Calculated properties

| formula | case | theory | remark | areal density of contacts from the film's Hf to the electrode's Pt [per nm²] | shortest length of contacts from the film's Hf to the electrode's Pt [Å] | mean length of contacts from the film's Hf to the electrode's Pt [Å] |
|---|---|---|---|---|---|---|
| ferroelectric orthorhombic (Pca2_1) Hf0.5Zr0.5O2(111) sandwiched between short-circuited Pt(111) electrodes | 6 cation planes thick, ordered alloy, fcc Pt strained to fit the film, abrupt single-domain model, polarization counted from cubic fluorite, with 1 O removed for each outermost cation at its top interface, polarized toward the top interface, at the interface that the polarization points away from | r²SCAN+rVV10 | not checked against measurements; an electrode reconstructed; the film became polar in the plane at an interface | 13.3 | 3.03 | 3.44 |